{"compound": "oxidative addition reaction Co(CO)2(NO) + HI → CoHI(CO)2(NO) in the gas phase", "method": "ωB97X-D3(BJ)", "remark": "spin-contaminated; the path may end in a higher isomer of the product", "change in entropy from reactants to products at 298 K and 1 bar [J/(mol K)]": -155.3, "ΔZPE_rxn [kJ mol⁻¹]": 11.8}
{"compound": "reaction C2H4* + O* → CH2CH* + OH* on the Ru(0001) surface", "method": "r2SCAN+rVV10//rev-vdW-DF2", "remark": "the same calculation in rev-vdW-DF2 missed its lab check", "reaction barrier referenced to the separately adsorbed reactants [eV]": 1.53}
{"compound": "the reaction CCHCHCHC* → CHCHCHC* + C* on Ni/Si-terminated NiSi(010) (axes b < a < c)", "method": "rev-vdW-DF2", "remark": "not checked against measurements; the surface itself rearranges", "energy change of the surface reaction, each species adsorbed on its own [eV]": -0.26}
{"compound": "amorphous InGaZnO_x (In/Ga/Zn molar ratio 3/1/2)", "system": "O atom (bonded to 2 In, 1 Ga and 1 Zn at 1.88 to 2.19 Å), no defects, quench #7", "method": "r²SCAN", "remark": "such values missed their lab check; a learned potential made the glass", "NQCC C_Q for ¹⁷O [MHz]": 2.39, "asymmetry ηQ of the quadrupole coupling tensor": 0.21}
{"compound": "zero-bias MIM junction of FE Hf0.5Zr0.5O2(001) (Pca2_1) with Hf(0001) on both sides", "system": "8-cation-layer ordered-alloy film, hcp Hf coherently strained to it, single domain, atomically abrupt interfaces, cubic fluorite as the polarization reference", "method": "PBEsol on r2SCAN+rVV10 geometries", "remark": "not checked against measurements; the electrode is strained by up to 5.1%", "out-of-plane electric field in the film (negative when opposite to the polarization) [MV/cm]": 2.1}
{"compound": "gas-phase reaction AlH2(CH3CH(CH3)O) → AlH3 + CH3C(CH3)O", "method": "optB88-vdW//PBE0-D3(BJ)", "remark": "the same calculation in ωB97M-V missed its lab check", "heat of reaction, ΔH, at 298 K [kJ mol⁻¹]": 177.9}
{"compound": "gas-phase reaction AuMe3(vtms) → AuMe3 + SiMe3(vinyl)", "system": "vtms: vinyltrimethylsilane", "method": "a collision-limit estimate on PBE0-D3(BJ)", "remark": "not checked against measurements", "log10 of the upper-bound first-order rate constant (s⁻¹) in the high-pressure limit at 200 °C": 10.5, "log10 of the upper-bound first-order rate constant (s⁻¹) in the high-pressure limit at 300 °C": 12.1}
{"compound": "the gas-phase dissociation RhCp(CO)(SMe2) → RhCp(SMe2) + CO", "method": "B2GP-PLYP-D3(BJ)//ωB97X-D3(BJ)", "remark": "not checked against measurements; a ground state's spin is unsure", "ΔE_diss(0 K) [eV]": 2.82}
{"compound": "pristine W(110) compared with an amorphous Si3N4 surface carrying 4.3 NH2 and 4.3 NH groups per nm²", "system": "initial uptake of tetrakis(dimethylamido)molybdenum after the inhibitor (dimethylamino)trimethylsilane (100 Pa; a full layer wherever it stays), 10 Pa precursor partial pressure", "method": "transition-state theory on rev-vdW-DF2//r2SCAN+rVV10 (no better than guessing on published processes)", "remark": "this method missed its lab check on sticking probabilities; first steps on ideal surfaces, not a film's selectivity; one patch of a glass that a learned potential made; the reference surface relaxed to a lower form; the slab has a lower form; this approach missed its lab check on selectivity; uptake on W(110) may be too high", "log10 of the uptake rate ratio of W(110) to Si3N4 at 150 °C": -15.1, "log10 of the uptake rate ratio of W(110) to Si3N4 at 250 °C": -12.8, "log10 of the uptake rate ratio of W(110) to Si3N4 at 350 °C": -11.3}
{"compound": "α-Al2O3 (0001) (hydroxylated, bridging OH: 15.3 nm⁻²)", "system": "Si atom (in Cl3Si; bonded to 3 Cl, and to O of the surface) of the adsorbed product of the step O-H* + SiCl4 → O-SiCl3* + HCl, θ = 0.73 nm⁻²", "method": "PBEsol ΔSCF on r2SCAN+rVV10 geometries", "remark": "not checked against measurements; the product may have lower forms", "ΔEB(Si 2p3/2) relative to Si bound to 4 Cl in SiCl4(g) [eV]": -2.43}
{"compound": "bond cleavage in MoO(NH2)(OH)* yielding MoO2(NH2)* and H* on the Mo/N-terminated (001) facet of β-phase Mo2N", "method": "rev-vdW-DF2", "O-H bond length in the transition state (breaking bond) [Å]": 1.30, "abs(ν_imag) at the TS, rigid slab [cm⁻¹]": 1381, "net atomic Bader charges summed over the adsorbate in the transition state [e]": -0.66, "zero-point energy correction to the forward activation energy [eV]": -0.14}
{"compound": "single V adatom on a free-standing pristine 1T-HfSe2 monolayer", "system": "landing site, 48 atoms in the sheet supercell", "method": "r2SCAN+rVV10", "remark": "the spin state depends on the k-mesh", "highest occupied molecular orbital (HOMO) energy with respect to the vacuum on the atom's side of the sheet [eV]": -4.75, "LUMO energy relative to the vacuum level on the atom's side [eV]": -4.65}